Simulation summary

When Ba3CaAg4Se2Te2F4 in I4mm (under biaxial strain of +0.8% in the (001) plane) is calculated with HSE06, the theoretical electronic band gap is 1.94 eV.

We ran optB88-vdW on Pd3FePt4 in P4/mmm (using the Mn3FePt4 cell parameters) and found that its electronic DOS in a window of about ±0.2 eV centered on the Fermi energy is 1.395 states/eV per atom, its spin polarisation of the electronic states near the Fermi level is -11.67 % and its maximum local spin moment is 3.050 μB.